TaWRu4Rh2 in No. 123 by hybrid DFT (HSE06) => computed bandgap 0.0 eV
MgNbPt2 in Cmmm by DFT (PBEsol) => N(E) within ~0.4 eV of E_F 0.418 states/eV per atom, maximum phonon frequency at Γ (simulation cell) 321.4 cm⁻¹
TiRhP in F-43m by PET-OMat-S (machine-learned potential) => lowest zone-centre optic mode frequency (negative when imaginary) 270.8 cm⁻¹, average κ_L at 300 K 31.52 W m⁻¹ K⁻¹, directionally averaged lattice thermal conductivity at 300 K without isotope scattering 32.08 W m⁻¹ K⁻¹
CdPbF6 in No. 148 by TPSS => V/N 13 A^3/atom
CaPdBi2O6 in R3, on the lattice of SrPdBi2O6 by hybrid DFT (HSE06) => computed bandgap 2.3 eV
NbS in No. 187, (10-10) in-plane biaxial strain of +2%, no out-of-plane cell relaxation by rev-vdW-DF2 => N(E) within ~0.2 eV of E_F 0.679 states/eV per atom, mean Fermi velocity ⟨v_F⟩ 5.357 10⁵ m/s, E_strain 17.04 meV atom⁻¹, mean in-plane stress (negative in compression) 8.107 GPa
Zn3Al in No. 166, cell parameters taken from Au3Al by mBEEF (remark: doubtful) => N(E) within ~0.2 eV of E_F 0.325 states/eV per atom, mean Fermi velocity ⟨v_F⟩ 10.94 10⁵ m/s
FeSi2 in No. 69 by DFT (r2SCAN) => magnetic moment per atom 0.0 μB/atom
Rb4SSe in No. 123 by DFT (r2SCAN) => formation energy -1.2 eV per atom
Ga3As2Sb in No. 156 by r²SCAN-L => formation energy -0.3 eV per atom
NaBr3 in P-1 by r²SCAN+SOC => V/N 33 A^3/atom
RuCuZn2 in No. 123 by DFT (PBEsol) => lowest zone-centre optic mode frequency (negative when imaginary) 120.2 cm⁻¹, ab-plane electron-phonon resistivity at 300 K 6.461 μΩ cm, phonon contribution to the c-axis resistivity at 300 K 11.92 μΩ cm, total EPC strength λ 0.155, mean free path of electrons at 300 K 17.33 nm
Ca3ZnO4 in No. 65, uniaxial strain ε = -2.4% along [001] by optB88-vdW => V/N 13 A^3/atom
Ag2HgZrS2TeSe in No. 1 by DFT (PBEsol) => formation energy -0.5 eV per atom
Mg2Cd2HgSeTe4 in Cm, -2% biaxial strain in the (010) plane by hybrid DFT (HSE06) => V/N 33 A^3/atom
Hg5Cu in P4/mmm by LDA (VWN) => N(E) within ~0.2 eV of E_F 0.335 states/eV per atom